Q: What does r²SCAN give for an In dangling bond with two P and one O back bonds near the interface between HfO2 and In-terminated InP(001) (0.9 Å into the InP from interface 2, the lower cation-terminated (001) face of InP against HfO2, total charge +1, reaction: In-H → bare In + H in a nearby bond) (remark: one path at one site in one model; the products have a lower arrangement; not checked against measurements)?
A: The energy of the final state relative to the neutral passivated site alone and a hole at the valence edge of InP is -0.04 eV.